According to ωB97M-V/SMD//B3LYP-D4 with no outer waters, aqueous [Ir(C2H8N2)(H2O)4]³⁺ (octahedral, singlet, ligand bound by 2 amine N; ligand, in any protonation state: ethylenediamine) has a lowest Wiberg bond order from iridium to the ligand's amine N of 0.54, a highest Wiberg index of the Ir–N(amine) bonds to the ligand of 0.55, a minimum iridium–water Wiberg bond index of 0.30 and a highest Wiberg bond index (WBI) between Ir and a coordinated water molecule of 0.38.